Crystal	Space group	Case	lab value	Theory	Remark	Result
kyanite (Al2SiO5)	P-1	Au substituting for Al (site 4 of 4), 1 in 8	undoped Al2SiO5 (kyanite, P-1): band gap = 9.4 eV (300 K, normal-incidence specular reflectance)	DD-r2SCANH	doubtful	calculated largest gap near EF 4.075 eV
MgGa2SnN4	#121	In-for-Sn substitution, substituted fraction x = 1/4	-	PET-OMat-S (machine-learned potential)	-	energy of substitution 1.22 eV
CaZrP2	#166	Sc-for-Zr substitution, substituted fraction x = 1/7	-	r2SCAN	-	density of electronic states g(E) within roughly 0.4 eV on either side of the Fermi level 0.179 states/eV per atom
In2Al3PAs4	R3m	-	-	r2SCAN	-	lattice constant a 4.101 Å; lattice parameter c 50.51 Å
BaCu2P2	P4/nmm	(100) surface, 6.3 Å film	-	r2SCAN+D3(BJ)	-	surface energy per unit area 0.99 J m-2
Ca2Ni4InSb3	#115	-	-	r2SCAN+rVV10	-	density of electronic states g(E) within roughly 0.4 eV on either side of the Fermi level 0.524 states/eV per atom
TiNiCuAl	-	(110) thin film, thickness: approx. 8 Å	-	r2SCAN	-	density of electronic states g(E) within roughly 0.2 eV on either side of the Fermi level 0.613 states/eV per atom
MgNiSi(110) surface	#62	10.1 Å thick film	-	r2SCAN	-	average nearest-neighbor distance ⟨dNN⟩ 2.377 Å; geometric slab thickness excluding atomic radii 9.711 Å; shortest nearest-neighbor distance 2.149 Å
SrAg2GeSi	I4mm	Al substituting for Si, 1 in 5	-	r2SCAN	-	density of electronic states g(E) within roughly 0.4 eV on either side of the Fermi level 0.327 states/eV per atom
ordered La4AlSbSe0.5S1.5	#12	-	-	MACE-MPA-0 (machine-learned potential)	-	volume 30.0 Å3/atom
CsAgAu2Se2	#12	neutral Au vacancy, 36 atoms per supercell	-	HSE06	doubtful: a missing or small moment may come from starting with too little spin, or none	calculated largest gap near EF 2.422 eV
BaIn2Te4(101) surface	#125	13.6 Å thick film	-	LDA	doubtful: it includes the strain energy of another functional's geometry	surface energy per unit area 0.49 J m-2
NiAuAgIn2(11-20) surface	#156	4.4 Å thick film	-	r2SCAN	doubtful	density of electronic states g(E) within roughly 0.2 eV on either side of the Fermi level 0.511 states/eV per atom
SrBi2O4	#12	Pd-for-Bi substitution (site 2 of 2), 12.5% Pd doping	-	HISS	doubtful	calculated largest gap near EF 2.459 eV
ordered Mg0.4Cd0.6Te	#44	-	-	HSE06	-	volume 34.7 Å3/atom
ordered Hf0.75Zr0.25S1.25Te0.75	#6	neutral S vacancy (site 3 of 5), 24-atom cell, chemical potentials of the pure elements	-	MACE-MPA-0+D3(BJ) (machine-learned potential)	-	formation energy E_f 3.99 eV